First-principles data

formula & space group & system & functional & remark & result \\
\hline
Al3Zr & I4/mmm & Mg on Zr's site, D023 structure & PBEsol & not checked against measurements & formation energy relative to the most stable Mg site in the extreme Al-rich limit, where a native defect has zero formation energy 0.00 eV; formation energy relative to the most stable Mg site in the extreme Zr-rich limit, where a native defect has zero formation energy 2.46 eV; formation energy relative to the most stable Mg site, at the midpoint of the chemical potential range 0.72 eV \\
CuAl2 & I4/mcm & Mg on Cu's site & RPBE & not checked against measurements & formation energy relative to the most stable Mg site in the extreme Cu-rich limit, where a native defect has zero formation energy 1.80 eV; formation energy relative to the most stable Mg site in the extreme Al-rich limit, where a native defect has zero formation energy 0.67 eV; formation energy relative to the most stable Mg site, at the midpoint of the chemical potential range 1.24 eV \\
AlMo3 & No. 223 & magnesium substituting for molybdenum (Mg_Mo) & RPBE & not checked against measurements & formation energy relative to the most stable Mg site in the extreme Mo-rich limit, where a native defect has zero formation energy 1.73 eV; formation energy relative to the most stable Mg site in the extreme Al-rich limit, where a native defect has zero formation energy 0.00 eV; formation energy relative to the most stable Mg site, at the midpoint of the chemical potential range 0.47 eV \\
TiSi2 & Fddd & Mg on Ti's site, with a the shortest axis and c the longest & RPBE & not checked against measurements & formation energy relative to the most stable Mg site in the extreme Ti-rich limit, where a native defect has zero formation energy 2.10 eV; formation energy relative to the most stable Mg site in the extreme Si-rich limit, where a native defect has zero formation energy 0.00 eV; formation energy relative to the most stable Mg site, at the midpoint of the chemical potential range 0.00 eV \\
MoSi2 & No. 139 & magnesium substituting for silicon (Mg_Si) & RPBE & not checked against measurements & formation energy relative to the most stable Mg site in the extreme Mo-rich limit, where a native defect has zero formation energy 0.00 eV; formation energy relative to the most stable Mg site in the extreme Si-rich limit, where a native defect has zero formation energy 2.61 eV; formation energy relative to the most stable Mg site, at the midpoint of the chemical potential range 0.00 eV \\
CoSi2 & No. 225 & magnesium substituting for cobalt (Mg_Co) & r2SCAN & not checked against measurements & formation energy relative to the most stable Mg site in the extreme Co-rich limit, where a native defect has zero formation energy 1.69 eV; formation energy relative to the most stable Mg site in the extreme Si-rich limit, where a native defect has zero formation energy 0.63 eV; formation energy relative to the most stable Mg site, at the midpoint of the chemical potential range 1.10 eV \\